Calculated properties

Formula & Symmetry & Method & Theoretical band gap E_g [eV] \\
\hline
MnGaAlTe4 & Pmn2_1, no. 31 & HSE & 1.28 \\